Simulation summary

1. IrCo2GeSi2 in P4mm: PBEsol+DMFT largest lasting moment of a d shell in the paramagnet 0.210 μB, largest instantaneous moment of a d shell 1.345 μB, mass enhancement of the quasiparticles 1.276
2. BaLaNb2O6 in P4/mmm: PBEsol+DMFT largest lasting moment of a d shell in the paramagnet 0.278 μB, largest instantaneous moment of a d shell 1.547 μB, mass enhancement of the quasiparticles 1.254
3. pyrochlore Lu2V2O7 in Fd-3m, at 9 gigapascals: PBEsol+DMFT largest lasting moment of a d shell in the paramagnet 0.979 μB, largest instantaneous moment of a d shell 1.522 μB
4. Mo3N in P-6m2: PBEsol+DMFT largest lasting moment of a d shell in the paramagnet 0.220 μB, largest instantaneous moment of a d shell 1.803 μB, mass enhancement of the quasiparticles 1.167
5. HfVSe2Te2 in P-6m2, in the unit cell of HfMoSe2Te2: PBEsol+DMFT largest lasting moment of a d shell in the paramagnet 0.924 μB, largest instantaneous moment of a d shell 2.019 μB, mass enhancement of the quasiparticles 1.667
6. YRuSi in P4/nmm: PBEsol+DMFT largest lasting moment of a d shell in the paramagnet 0.059 μB, largest instantaneous moment of a d shell 1.428 μB, mass enhancement of the quasiparticles 1.044
7. NbC in P-6m2: PBEsol+DMFT largest lasting moment of a d shell in the paramagnet 0.108 μB, largest instantaneous moment of a d shell 1.659 μB, mass enhancement of the quasiparticles 1.081
8. PdF4 in I41md: PBEsol+DMFT largest lasting moment of a d shell in the paramagnet 0.036 μB, largest instantaneous moment of a d shell 1.038 μB
9. YNbN2 in P63/mmc: PBEsol+DMFT largest lasting moment of a d shell in the paramagnet 0.000 μB, largest instantaneous moment of a d shell 1.579 μB
10. Ti4O in Pm-3m: PBEsol+DMFT largest lasting moment of a d shell in the paramagnet 0.199 μB, largest instantaneous moment of a d shell 1.692 μB, mass enhancement of the quasiparticles 1.243
11. WRu2Si in P4/mmm: PBEsol+DMFT largest lasting moment of a d shell in the paramagnet 0.055 μB, largest instantaneous moment of a d shell 1.452 μB, mass enhancement of the quasiparticles 1.074
12. Sc3TiIn4 in I4/mmm: PBEsol+DMFT largest lasting moment of a d shell in the paramagnet 1.183 μB, largest instantaneous moment of a d shell 1.909 μB